First-principles data

With HSE06 ΔSCF on r2SCAN geometries, we obtain for a vacancy of O in wurtzite ZnO (P63mc) (charge 0, atom: O with 4 Zn at 1.96 to 1.98 Å, 5.2 Å from the defect) (remark: such values missed their lab check) an O 1s core-level shift relative to the perfect crystal of 0.03 eV.
Calculations on a surface Ru atom (bonded to O and 9 Ru, and to Cl of the adsorbate; 1.1 Å below the adsorbate-free surface's top heavy atom; one of 2 alike) beside reacted HCl (split into Cl (on Ru) and H (on Ru)) on Ru(0001) slab with an ordered (2×2) overlayer of O adatoms in threefold hcp positions (¼ monolayer) (coverage 0.99 × 10¹⁴ cm⁻²) with r2SCAN ΔSCF on r2SCAN+rVV10 geometries (remark: other products may be lower) yield a Ru 3d5/2 BE (vs. EF, one-point calibration to experiment) of 280.12 eV, a Ru 3d5/2 binding energy shift relative to the substrate peak of 0.13 eV, a Ru 3d5/2 initial-state shift vs. the substrate line of 0.20 eV and a final-state relaxation term in BE(Ru 3d5/2) − BE(substrate Ru 3d5/2) of -0.07 eV.
Calculations on the gas-phase reaction Ta(iBu)Cl4 → TaCl4 + iBu with PBE0-D3(BJ) yield a d(Ta-C) to the leaving ligand in the reactant of 2.133 Å, a total Wiberg-Mayer bond order to the leaving ligand of 0.92, a relaxed force constant of the dissociating bond of 190 N/m, a net Bader charge on the leaving group in the reactant of -0.31 e and an electronic dissociation energy to frozen fragments of 328 kJ mol⁻¹.
With rev-vdW-DF2, we obtain for Ni in place of one Si atom 1.4 Å below the Si-terminated MnP-type RhSi(011) surface (axes b < a < c) a vertical position of Ni above the clean surface's outermost atoms of -1.47 Å, a Ni displacement from the ideal lattice site of 0.14 Å, a distance between Ni and the closest Si atom of 2.30 Å, a distance between Ni and the closest Rh atom of 2.49 Å, a Bader charge of the nickel atom of -0.07 e and a maximal displacement magnitude among host atoms of 0.20 Å.
Calculations on an O atom (bonded to 1 In and 2 Zn; to 2 In and 2 Zn without the defect; 3.22 Å from the defect) at an O vacancy (charge 0; the missing O was bonded to 3 In and 1 Zn; nearest metals In at 1.5 Å, In at 2.0 Å, Zn at 2.8 Å, In at 2.8 Å and In at 3.3 Å) in low-density a-InGaZnO4 model with ρ = 5.24 g·cm⁻³ with r²SCAN (remark: such values missed their lab check; a learned potential made the glass) yield an electric quadrupole coupling constant C_Q of the O-17 nucleus of 4.60 MHz and a ηQ of 0.27.
Calculations on wurtzite ZnO with Se on 8.33% of the anion sites (stress-free, Zn48O44Se4 cell) with HSE06 (remark: not checked against measurements) yield a basal-plane static dielectric constant at fixed strain of 8.78 and an ε∥(0) for E ∥ c at fixed strain of 10.04.
With ωB97M(2)//PBE0-D3(BJ), we obtain for the gas-phase reaction Sc(NMe2)3 → ScH(NMe2)2 + MeN=CH2 (remark: not checked against measurements; the saddle lies below the separated products) a one-step enthalpic barrier at 298 K of 112.2 kJ mol⁻¹.
Calculations on a surface O atom (bonded to 3 Al; accepting an H bond from O; 2.9 Å below the adsorbate-free surface's top heavy atom) beside intact adsorbed WF6 on OH-terminated amorphous Al2O3 (7.2 OH nm⁻²) (coverage 0.90 × 10¹⁴ cm⁻²) with r2SCAN on r2SCAN+rVV10 geometries (remark: one small patch, and a learned potential made the glass; the surface is metastable, as it has a lower form; a bond of the surface opens) yield a Q_Bader of O (ground state) of -1.63 e and a final-state Bader charge of O, including the core-hole charge of -0.93 e.